First-principles data

Within r2SCAN+rVV10, Ba3TeS2 (P-3m1) is found to have a mean Bader basin volume V_Bader of Ba of 28.5 Å^3, a mean Bader basin volume V_Bader of Te of 51.9 Å^3 and a mean Bader basin volume V_Bader of S of 38.9 Å^3.
Within r2SCAN, Ca2 Pd1 Zn7 (P4̄m2) is found to have a mean Bader basin volume V_Bader of Ca of 14.4 Å^3, a mean Bader basin volume V_Bader of Pd of 23.0 Å^3 and a mean Bader basin volume V_Bader of Zn of 18.9 Å^3.
Pd6 Sb1 V1 (P4/mmm) was studied in r2SCAN, where its mean Bader basin volume V_Bader of V equals 10.3 Å^3, its mean Bader basin volume V_Bader of Pd equals 16.0 Å^3 and its mean Bader basin volume V_Bader of Sb equals 17.1 Å^3.
Within r2SCAN, Ir2 Ni2 W3 (Cmmm) is found to have a mean Bader basin volume V_Bader of W of 13.5 Å^3, a mean Bader basin volume V_Bader of Ni of 11.1 Å^3 and a mean Bader basin volume V_Bader of Ir of 16.6 Å^3.
potassium tetrafluorocuprate(II) (K₂CuF₄) (Cmce) was studied in r2SCAN+U, where its mean Bader basin volume V_Bader of K equals 19.2 Å^3, its mean Bader basin volume V_Bader of Cu equals 8.6 Å^3 and its mean Bader basin volume V_Bader of F equals 15.0 Å^3.
Al1 Ru5 Si2 Zr2 (P4/mbm) was studied in r2SCAN, where its mean Bader basin volume V_Bader of Zr equals 13.1 Å^3, its mean Bader basin volume V_Bader of Ru equals 19.5 Å^3, its mean Bader basin volume V_Bader of Al equals 6.9 Å^3 and its mean Bader basin volume V_Bader of Si equals 9.5 Å^3.
Ga3 Ni2 Ru1 Sc3 (P6̄2m) was studied in r2SCAN, where its mean Bader basin volume V_Bader of Sc equals 10.8 Å^3, its mean Bader basin volume V_Bader of Ni equals 18.6 Å^3, its mean Bader basin volume V_Bader of Ru equals 20.1 Å^3 and its mean Bader basin volume V_Bader of Ga equals 17.3 Å^3.
Within r2SCAN, Co3 Nb2 Pt2 (C2/m) is found to have a mean Bader basin volume V_Bader of Nb of 12.4 Å^3, a mean Bader basin volume V_Bader of Co of 12.0 Å^3 and a mean Bader basin volume V_Bader of Pt of 18.3 Å^3.